formula  symmetry  method  remark  formation energy per atom [eV atom⁻¹]
Ca6SeS5  P-62m  PET-OMat-S+D3(BJ) (machine-learned potential)  -  -2.20
Cs2LaBiS4  P2/m  SG4  doubtful: it includes the strain energy of another functional's geometry  -1.28
TaIr  P4/mmm  RPA@r2SCAN  -  -0.62
SrCdSSe  R3m  TM  -  -1.35
Ca2Si3GeO10  P-1  DFT-r2SCAN  -  -2.93
Be5Ti  P6/mmm  DFT-PBEsol  -  -0.20
ordered Mg0.5Zn0.5BeSe1.5S0.5  Cm  r2SCAN+D3(BJ)-ATM  -  -1.04
NbTa2C2  R-3m  r2SCAN+SOC  -  -0.74